Simulation summary

Task: estimate the rev-vdW-DF2 result for the dissociation of adsorbed Hf(NH)F₃ into adsorbed HfNF₃ and H on the Hf/N-terminated HfN(100) surface (remark: the barrier may be too low, as DFT didn't follow the whole path).
Answer: r(N···H) of the scissile bond in the transition structure 1.40 Å, abs(ν_imag) at the TS, rigid slab 1334 cm⁻¹, transition-state net Bader charge of the adsorbate -1.56 e and ZPE difference between transition state and initial state -0.12 eV